DFT results

When a complex of Mn at the Ga position and In at the Ga position in wurtzite gallium nitride [P6<sub>3</sub>mc] (charge +1, spin 3/2, about C1 symmetry, nucleus: In with 4 N at 2.09 to 2.16 Å, part of the defect, 3.21 Å from the atom with the most spin) is calculated with HSE06 (remark: the isotropic part lacks core polarization), the isotropic part of the ¹¹⁵In hyperfine interaction is 32.6 MHz and the anisotropic ¹¹⁵In hyperfine interaction constant b (A∥ = a + 2b) is 1.18 MHz.
We ran r²SCAN on HSE06 geometries on Li on Zn's site next to Mg on Zn's site in InGaZnO4 [P2/m] (Ga and Zn ordered in rows, charge 0, spin 1/2, about C1 symmetry, nucleus: In with 6 O at 2.14 to 2.26 Å, 3.11 Å from the atom with the most spin) (remark: the isotropic part lacks core polarization) and found that its isotropic part of the ¹¹⁵In hyperfine interaction is -14.9 MHz and its anisotropic ¹¹⁵In hyperfine interaction constant b (A∥ = a + 2b) is -0.43 MHz.
When a complex of Sn at the In position and Mg at the In position in cubic indium oxide (charge +1, spin 1/2, on the In site with 6 O at a mean 2.18 Å and the In site with 6 O at a mean 2.19 Å, about C1 symmetry, nucleus: In with 6 O at 2.13 to 2.27 Å, 4.64 Å from the atom with the most spin) is calculated with DD-PBE0 on HSE06 geometries (remark: the isotropic part lacks core polarization), the isotropic part of the ¹¹⁵In hyperfine interaction is -69.2 MHz and the anisotropic ¹¹⁵In hyperfine interaction constant b (A∥ = a + 2b) is 3.58 MHz.
When a complex of In on a lattice site and C on a lattice site in c-silicon (charge 0, spin 1/2, about Cs symmetry, nucleus: In with 1 C at 2.31 Å and 3 Si at 2.56 to 2.61 Å, part of the defect, 2.61 Å from the atom with the most spin) is calculated with PBEsol on HSE06 geometries (remark: the cell is far too small for this state; the isotropic part lacks core polarization), the isotropic part of the ¹¹⁵In hyperfine interaction is -24.6 MHz and the anisotropic ¹¹⁵In hyperfine interaction constant b (A∥ = a + 2b) is 23.9 MHz.
We ran r²SCAN on HSE06 geometries on a complex of the P vacancy and S at the P position in ZB indium phosphide (charge +1, spin 1/2, about C1 symmetry, nucleus: In with 3 P at 2.56 to 2.60 Å and 1 In at 3.22 Å, with the most spin) (remark: this charge is never the stable one; the isotropic part lacks core polarization; in a test radical the isotropic part was over 25% off the all-electron value) and found that its isotropic part of the ¹¹⁵In hyperfine interaction is 1888 MHz and its anisotropic ¹¹⁵In hyperfine interaction constant b (A∥ = a + 2b) is 89.0 MHz.
We ran PBEsol on HSE06 geometries on a complex of La at the Hf position and In at the Hf position in monoclinic hafnium oxide (charge -1, spin 1/2, about C1 symmetry, nucleus: In with 6 O at 2.08 to 2.26 Å, part of the defect, 2.69 Å from the atom with the most spin) (remark: this charge is never the stable one; the isotropic part lacks core polarization) and found that its isotropic part of the ¹¹⁵In hyperfine interaction is -59.0 MHz and its anisotropic ¹¹⁵In hyperfine interaction constant b (A∥ = a + 2b) is -0.96 MHz.